DFT results

Task: estimate the r²SCAN+rVV10 result for Sn5Se4S in I4/mmm.
Answer: minimum Sn–S interatomic distance 2.89 angstrom and minimum Sn–Se interatomic distance 2.95 angstrom

Task: estimate the r²SCAN result for Mg4RhAu3 in P4/mmm, No. 123.
Answer: plasma frequency 6.53 eV, r.m.s. Fermi speed 9.91 ×10⁵ m/s, resistivity–mean free path product (ρλ) 12.1 ×10⁻¹⁶ Ω m², lowest plasma frequency ωp 6.26 eV, highest plasma frequency ωp in any direction 6.66 eV and product of resistivity and electron mean free path along the most favourable axis 11.6 ×10⁻¹⁶ Ω m²

Q: What does r²SCAN give for Sc3ZrPt12 in P4/mmm, No. 123?
A: The spectral reflectance R(λ) at 450 nm is 61 %, the spectral reflectance R(λ) at 550 nm is 59 %, the spectral reflectance R(λ) at 633 nm is 57 % and the spectral reflectance R(λ) at 650 nm is 57 %.

Task: estimate the r²SCAN+U result for Sr5Pu5O18 in P-1, No. 2.
Answer: mean Bader atomic volume of strontium 16.5 Å³, mean Bader atomic volume of plutonium 14.9 Å³ and mean Bader atomic volume of oxygen 14.7 Å³